Simulation summary

Task: estimate the an independent-particle absorption spectrum (r2SCAN, shifted to HSE06's gap) result for Li2SnSe3 (Cc).
Answer: long-wave birefringence by independent particles 0.039, spread of the onset of absorption between polarisations 0.26 eV, long-wave refractive index by independent particles 2.31, electronic permittivity by independent particles 5.34 and calculated height of the onset of absorption above the band gap 0.07 eV

Task: estimate the r2SCAN+rVV10 result for AgPdY (Cmcm, no. 63).
Answer: formation energy -0.6 eV per atom

Q: What does G0W0 with spin-orbit coupling give for CaGa2P2 (P63/mmc)?
A: The calculated band gap is 1.0 eV.

Q: What does r2SCAN meta-GGA give for the (001) surface of Pb2ZrTiO6 (I4mm) (remark: may be polar)?
A: The surface energy is 1.5 J/m².

Q: What does r2SCAN+rVV10 give for the (210) fluorotribromomethane surface (Pnma, no. 62)?
A: The surface energy is 0.1 J/m².

Task: estimate the r2SCAN with the gap of HSE06, with independent particles result for Al3InN4 (Cm, no. 8).
Answer: film's extinction coefficient k at 365 nm 0.00 and film's refractive index n at 365 nm 2.31

Q: What does a photodiode's simulation (drift-diffusion, with HSE06's gap and carriers and r2SCAN+rVV10's spectrum) give for BiSe2 (C2/m)?
A: The photodiode bandwidth is 7.13 GHz, the bandwidth-efficiency product is 7.13 GHz, the saturation current density is 1619.8 A/cm² and the quantum efficiency at 850 nm is 100 %.

Q: What does r2SCAN meta-GGA give for AgCu2SbSe4 (I-4, no. 82)?
A: The shear modulus is 18 GPa and the Young's modulus is 49 GPa.

Task: estimate the r2SCAN meta-GGA result for Ca3PbSe4 (R-3m, no. 166).
Answer: formation energy -1.9 eV per atom

Task: estimate the r2SCAN meta-GGA result for the (01-15) Fe8TaZr3 surface (R3m, no. 160).
Answer: surface energy 2.6 J/m²

Task: estimate the r2SCAN, harmonic result for GaNiSm (P-62m, no. 189) (element: Ni).
Answer: root-mean-square displacement of Ni along one axis at 298 K by r2SCAN 0.098 Å

Q: What does r2SCAN meta-GGA give for chalcopyrite-type CuN2P?
A: The shear modulus is 108 GPa and the Young's modulus is 279 GPa.

Task: estimate the linear response in r2SCAN result for CaCu2Mg4 (P42/mnm, no. 136).
Answer: electron-phonon coupling λ 0.24

Task: estimate the r2SCAN meta-GGA result for the (012) surface of Ca2ZnSi3 (Fmmm).
Answer: surface energy 0.8 J/m²

Task: estimate the Meep, on r2SCAN result for Sc3PtCu2 (P-3m1).
Answer: wire-grid extinction ratio at 248 nm 35.4 dB and wire-grid transmittance at 248 nm 44 %

Task: estimate the r2SCAN meta-GGA result for the (0001) hexagonal dinickel silicide surface (non-spin-polarized).
Answer: work function 4.5 eV
In experiments on Ni2Si (Pnma), the work function is 4.9 eV.